## Sc5Ni4Ru (P4/mmm, no. 123)
r2SCAN meta-GGA results
shear modulus: 52.7 GPa
Young's modulus E: 138 GPa
Poisson ratio: 0.31
theoretical density: 5.91 g/cm3
bulk modulus (K): 122 GPa
universal anisotropy factor AU: 0.05

## Pd6BiTe (P4/mmm, no. 123)
r2SCAN meta-GGA results
shear modulus: 21.1 GPa
Young's modulus E: 60.2 GPa
Poisson ratio: 0.43
theoretical density: 11.9 g/cm3
bulk modulus (K): 140 GPa
universal anisotropy factor AU: 0.32